| Compound | Symmetry | System | Theory | Surface energy [J/m²] |
|---|---|---|---|---|
| (1 1 0)-oriented orthorhombic Mg$_6$Ir surface | #63 | Mg-terminated, with 2 Mg beneath | r²SCAN | 0.95 |
| (1 0 0)-oriented orthorhombic perovskite SrPbO$_3$ surface | - | terminated by 2 O, with SrO beneath | r²SCAN | 1.04 |
| chalcopyrite InAlAs2 | I-42d | (101) surface, ending in half a plane of As over In | r2SCAN+rVV10 | 1.03 |
| (1 1 0)-oriented cubic Cu$_3$Si surface | #221 | terminated by half a layer of CuSi, with 2 Cu beneath | r²SCAN | 1.43 |
| (11-20)-oriented rhombohedral Ba$_2$LaSbO$_6$ surface | #148 | terminated by half a layer of O, with O beneath | r²SCAN | 1.03 |
| AgCdAlTe3 | Cm | (010) surface, ending in AgCdAlTe3 over AgCdAlTe3 | r2SCAN+rVV10 | 0.37 |
| (0 1 0)-oriented monoclinic ZrVO$_4$ surface | #13 | terminated by 2 O, with Zr beneath | r2SCAN+U | 0.92 |
| (1 0 0)-oriented cubic In$_4$GeS$_4$ surface | #205 | In-terminated, with In and 2 S beneath | r²SCAN | 0.60 |
| (1 0 0)-oriented orthorhombic YPt$_2$Si surface | #62 | Y-terminated, with Si beneath | r²SCAN | 1.60 |
| (1 1 0)-oriented half-Heusler YbPtSb surface | - | YbPtSb-terminated, with YbPtSb beneath | r²SCAN | 1.04 |
| (1 0 1)-oriented tetragonal LaCo$_2$B$_2$ surface | #139 | terminated by half a layer of La, with Co beneath | r²SCAN | 2.38 |
| (0 0 1)-oriented B33 TiNi surface | #63 | TiNi-terminated, with TiNi beneath | r²SCAN | 2.40 |